crystal & space group & case & theory & remark & top zone-centre optical mode [1/cm] \\
\hline
C1 N1 Nb3 & R3m & - & DFT-PBEsol & without LO-TO splitting & 627 \\
Ca$_2$ZnN$_2$ (calcium zinc nitride) & I4/mmm & at 4 GPa & DFT-PBEsol & without LO-TO splitting & 701 \\